Calculated properties

Crystal  System  Method  Remark  ΔE_seg for the lowest-energy segregation site, bulk W interstitial reference (negative = attractive) [eV]
W(N) Σ3 (112)/[1-10] symmetric tilt grain boundary, bcc W host with N at the boundary  solute coverage of one atom per 0.74 nm²  DFT-r2SCAN  this method missed its lab check  -1.84
B at the coincidence interface of W(001) with TiN(001)  one solute atom per 0.80 nm², matched at 8:9 surface cells, rotated by 45°, TiN strained by -0.2% and -0.2%  DFT-PBEsol  not checked against measurements; an idealized interface, with no sites tried inside the TiN  -4.18